Computed values

Calculations on the reaction Ru(tmm)(CO)3 → Ru(tmm)(CO)2* + CO* (and then CO leaves to the gas; Ru(tmm)(CO)3 = tricarbonyl(trimethylenemethane)ruthenium) on Cl-covered Cu(100) (θ = 0.5 ML, fourfold hollow, c(2×2)) (1.01 nm² cell) with rev-vdW-DF2//r2SCAN+rVV10 (remark: not checked against measurements) yield an energy of the adsorbed products relative to the separated reactants, with surface annealing of 0.84 eV, a ΔE_rxn (separated reactants → separated products, surface annealed) of 1.54 eV and an energy cost of desorbing the volatile by-product of 0.70 eV.

Calculations on the reaction O-H* + Hf(NMe2)4 → O-Hf(NMe2)3* + HNMe2 (Hf(NMe2)4 = tetrakis(dimethylamido)hafnium) at a full inhibitor layer of (3-aminopropyl)triethoxysilane (bound by APTES + H* → SiC7H18NO2* + C2H6O; 1.7 per nm²), less one molecule per cell, on amorphous HfO2 surface bearing 6.7 OH groups per nm² (1.19 nm² cell, gas at 10 Pa) with transition-state theory on ωB97M-V//r2SCAN+rVV10 (remark: not checked against measurements; one patch of a glass that a learned potential made; the reference layer relaxed to a lower form; with estimated vibrations) yield an Arrhenius activation energy referenced to the adsorbed state at 250 °C of 0.39 eV, a log10 of the first-order rate constant for reaction of the adsorbed species, in s⁻¹, at 250 °C of 9.4, a log10(k_−1/s⁻¹) for the reverse step at 250 °C of 7.4 and a log10 of the reactive sticking coefficient at 250 °C of 0.0.

With transition-state theory on r2SCAN+rVV10, we obtain for the reaction Ru(EtCp)2 → C14H17Ru* + H* (by C-H scission; Ru(EtCp)2 = bis(ethylcyclopentadienyl)ruthenium) at a full inhibitor layer of imidazole (bound by imidazole → C3H3N2* + ½ H2; 4.4 per nm²), less one molecule per cell, on clean Ru(0001) surface (1.57 nm² cell, gas at 10 Pa) (remark: not checked against measurements; assumes that the H is carried off; with estimated vibrations) a log10(r_net / s⁻¹) per site at 150 °C, competing reactions neglected of 4.2, a log10(r_net / s⁻¹) per site at 250 °C, competing reactions neglected of 4.1 and a log10(r_net / s⁻¹) per site at 350 °C, competing reactions neglected of 3.5.

With r2SCAN+rVV10, we obtain for the reaction [C7H6O]* + Ru(tmm)(CO)3 → [C7H6O]Ru(tmm)(CO)2* + CO (Ru(tmm)(CO)3 = tricarbonyl(trimethylenemethane)ruthenium) at a full inhibitor layer of benzaldehyde (bound by benzaldehyde → benzaldehyde*; 2.2 per nm²) on bare TiN(100) slab (1.78 nm² cell) (remark: not checked against measurements; a higher saddle may lie on the way; an unconfirmed saddle; other bonds change too) a TS energy relative to separated reactants of 1.16 eV and an ETS − EIS, with the adsorbed state as initial state (IS) of 1.69 eV.

Calculations on bis(cyclopentadienyl)ruthenium adsorbed on bare Co(0001) (0.84 nm² cell) with rev-vdW-DF2//r2SCAN+rVV10 (remark: this method missed its lab check on desorption; crowded by its periodic images; the adsorbed molecule has a nearly broken bond) yield an adsorption energy for molecular (undissociated) adsorption, negative if favourable of -1.27 eV.

Calculations on the reaction C4H10O3P* + H2 → BuPO3H2 + H* at a full inhibitor layer of butylphosphonic acid (bound by BuPO3H2 + H* → PC4H10O3* + H2; 5.1 per nm²) on H-terminated Si(100)-(2×1), one H per surface dimer atom (1.18 nm² cell) with rev-vdW-DF2//r2SCAN+rVV10 (remark: r2SCAN+rVV10 missed its lab check on layers' densities and losses; from a constrained structure, not a true saddle) yield an ETS − EIS, with the adsorbed state as initial state (IS) of 2.63 eV and a TS energy relative to separated reactants of 2.57 eV.

With optB88-vdW//r2SCAN+rVV10, we obtain for (tert-butylimido)tris(dimethylamido)tantalum adsorbed on a full inhibitor layer of (dimethylamino)trimethylsilane (bound by SiMe3(NMe2) + H* → SiC3H9* + C2H7N; 2.8 per nm²), less one molecule per cell, on amorphous SiO2 surface bearing 4.1 OH groups per nm² (1.45 nm² cell) (remark: not checked against measurements; one patch of a glass that a learned potential made; the slab has a lower form) an adsorption energy for molecular (undissociated) adsorption, negative if favourable of -1.07 eV.

Calculations on the reaction HfCp2Me2 → Hf(C5H5)2Me* + Me* (HfCp2Me2 = bis(cyclopentadienyl)dimethylhafnium) at a full inhibitor layer of aniline (bound by aniline → C6H6N* + ½ H2; 2.7 per nm²), less one molecule per cell, on bare W(110) (1.48 nm² cell) with rev-vdW-DF2//r2SCAN+rVV10 (remark: not checked against measurements; a lower path may exist) yield a TS energy relative to separated reactants of 0.08 eV and an ETS − EIS, with the adsorbed state as initial state (IS) of 1.01 eV.